optPBE-vdW gives NbVTe4 (space group P-3m1, trigonal) (1/1 SL) a net magnetization of 0.17 μB/atom. MGGAC gives Fe2CuCo2NiCd2 (space group P-4m2) a net magnetization of 1.23 μB/atom. r²SCAN predicts that TiCrMo2C2N2 (space group P3m1, trigonal) (1/1 SL) has a net magnetization of 0.10 μB/atom. r²SCAN predicts that Sc2MnFeCoAl (space group P2/m, monoclinic) (2/2 SL) has a net magnetization of 0.71 μB/atom. PBEsol+SOC gives Ti4GaCuZn6 (space group P2/m, monoclinic) (1/1 SL) a net magnetization of 0.36 μB/atom. LDA gives Pt2Pd2Ni2AlGa (space group Pmmm, orthorhombic) (1/1 SL) a net magnetization of 0.06 μB/atom. PBEsol gives MnVRh2 (space group P4/mmm, tetragonal) (4/4 SL) (remark: doubtful) a net magnetization of 0.75 μB/atom. r²SCAN predicts that IrCo3 (space group Imm2, orthorhombic) has a net magnetization of 1.48 μB/atom. r²SCAN gives FePtNiCu (space group I-4m2, tetragonal) a net magnetization of 1.04 μB/atom. rev-vdW-DF2 predicts that MoTaO4 (space group P2/m, monoclinic) has a net magnetization of 0.50 μB/atom. r²SCAN gives ordered Cr2As0.5P0.5 (space group P4/nmm, tetragonal) (2/2 SL) (remark: not the ground state) a net magnetization of 2.09 μB/atom. HSE06 gives InCrFBr2 (space group P4/mmm) a net magnetization of 0.80 μB/atom. LDA+U gives Cs2MnCdBr6 (space group P-3m1, trigonal) (1/1 SL) a net magnetization of 0.50 μB/atom. r²SCAN gives TiNbFe3Pt3 (space group Pmmm, orthorhombic) (2/2 SL) (remark: doubtful) a net magnetization of 0.60 μB/atom. MS-B86bl predicts that Fe3Co2Ir2Cu (space group P4mm, tetragonal) (1/1 SL) has a net magnetization of 1.65 μB/atom. LDA gives Pt2CoNi2Al3 (space group R3m, rhombohedral) a net magnetization of 0.16 μB/atom.